Computed values

Q: What does optB88-vdW give for orthorhombic Zr3Li [Cmcm]?
A: The atomic volume is 21.6 Å³ per atom.

Task: estimate the r2SCAN meta-GGA result for BaInGe [P3m1].
Answer: lattice constant a 4.587 Å, c lattice constant 5.232 Å, volumetric mass density 5.657 g/cm³ and mean nearest-neighbor separation 2.963 Å

Task: estimate the r2SCAN meta-GGA result for trigonal HgAcO6I [P312] (-3% biaxial strain in the (0001) plane) (remark: without LO-TO splitting).
Answer: maximum zone-center phonon frequency (no LO-TO splitting) 725 cm⁻¹

Q: What does r2SCAN meta-GGA give for orthorhombic MnSr2O3 [Immm]?
A: The atomic volume is 14.7 Å³ per atom.

Task: estimate the MS1 result for triclinic In2YCsBr3Cl3 [P1].
Answer: formation energy referenced to the R3 phases of CsYIn2Cl6 and CsYIn2Br6 -1.325 meV atom⁻¹

Task: estimate the r2SCAN meta-GGA result for trigonal InSc2N3 [P-3m1] (+0.5% uniaxial strain along [0001]).
Answer: calculated minimum direct band gap 2.459 eV

Q: What does HSEsol give for tetragonal BiNi2In2Sb [P-4m2]?
A: The calculated band gap Eg is 0.00 eV.

Task: estimate the DFT (PBEsol) result for Mg5TiSn2 [C222].
Answer: magnetization M 0.11 Bohr magnetons per atom

Task: estimate the DFT (PBEsol) result for monoclinic Sr6S5Se [C2/m].
Answer: static εr 11.6

Q: What does PET-MAD-S 1.6 (machine-learned potential) give for trigonal Zn3Cd3S4Se2 [P3m1]?
A: The B0 is 62 GPa.

Q: What does SCAN+rVV10 give for orthorhombic InSc3O4Cl2Br2 [Fmm2]?
A: The calculated band gap Eg is 3.12 eV.

Q: What does DFT (PBEsol) give for monoclinic ThCs2Cl4IBr [Cm]?
A: The B0 is 10 GPa.

Task: estimate the HSE06 hybrid DFT result for tetragonal strontium magnesium fluoride (SrMgF4) [I4_1/a] (remark: doubtful: the cell is unstable against strain in DFT).
Answer: Voigt–Reuss–Hill shear modulus 19.36 GPa, polycrystalline Young's modulus (Hill) 52.61 GPa, single-crystal elastic constant C11 101.6 GPa, single-crystal elastic constant C12 56.00 GPa, single-crystal elastic constant C13 38.43 GPa and single-crystal elastic constant C33 92.52 GPa

Q: What does SevenNet-l3i5 (machine-learned potential) give for BaPtCuZn [R3m]?
A: The formation energy is -0.48 eV per atom.

Task: estimate the PET-OMat-S (machine-learned potential) result for β1-AlCu3 [Fm-3m] (+2% biaxial strain in the (111) plane, other dimensions held) (remark: without LO-TO splitting).
Answer: maximum zone-center phonon frequency (no LO-TO splitting) 280 cm⁻¹

Q: What does r²SCAN+D3(BJ) give for tetragonal Li2NaRbSe2 [P4mm]?
A: The calculated minimum direct band gap is 2.619 eV.